Simulation summary

Task: estimate the r2SCAN meta-GGA result for an In atom (bonded to 6 O; 2.59 Å from the defect) at interstitial H (charge -1; as a hydroxyl; nearest metals In at 2.6 Å, In at 2.7 Å, Ga at 2.8 Å, In at 2.8 Å and In at 3.0 Å) in amorphous phase of InGaZnO4 (270 K/ps quench) (remark: not checked against measurements; a learned potential made the glass; metals trap two of the electrons, and in HSE06 such forms are almost never as stable as charge +1; includes a lasting rearrangement of the glass; without the cell's charged background, about 0.2 eV higher per unit of positive charge; with the core hole its sign may differ).
Answer: initial-state indium 1s core-electron binding energy minus its mean value in the film without defects 0.10 eV and initial-state In 1s core-level binding energy shift relative to the same atom in the defect-free structure 0.59 eV